DFT results

* a-InGaZnO₄ at a low density of 5.53 g/cm³, O atom (neighbours Ga at 1.94 Å (which has 5 O), In at 2.08 Å (4 O), In at 2.19 Å (6 O); 3.5 Å from the defect) at an O vacancy (charge 0; the missing O was bonded to 2 In and 2 Ga; nearest metals Ga at 1.7 Å, In at 1.8 Å, In at 2.4 Å, Ga at 2.5 Å and In at 3.3 Å): r²SCAN (remark: not checked against measurements; a learned potential made the glass; with the core hole its sign may differ) initial-state contribution to the O 1s binding energy shift from the average over O atoms in the defect-free film -0.28 eV, initial-state chemical shift of the O 1s XPS binding energy from the same atom's defect-free value -0.61 eV